Computed values

formula & system & functional & remark & highest force resisting detachment of CuF from the surface [eV/Å] & increase in CuF height at maximum force F_max [Å] & CuF exit angle relative to the normal as it clears the surface [°] & in-plane centre-of-mass kinetic energy of the CuF group as it comes free [eV] & kinetic energy of CuF in its center-of-mass frame as it clears the surface [eV] & slab kinetic energy as CuF clears the surface [eV] \\
\hline
initially clean Cu(111) surface with F at a coverage of 1.5 × 10¹⁴ cm⁻² & recoil ejection of CuF from the surface, kick along the outward normal to the group CuF as a whole with ligands that it shared with its neighbours, which has 9 Cu-Cu and 2 F-Cu bonds to the surface and whose Cu lies 1.40 Å below the highest atom, 0.66 nm² cell at 0 K, one trajectory after a recoil of 5.423 eV & r²SCAN molecular dynamics & may be off, as the trajectory didn't conserve energy well & 1.73 & 0.790 & 6 & 0.01 & 0.08 & 0.29 \\